DFT results

F–Si–O–Si(O)(O)–NH2 surface dimer (ε = −1%); VASP (PBE, half hole); N 1s core-level shift 0.75 eV; Si(2p) core-electron binding energy shift at the left atom 2.15 eV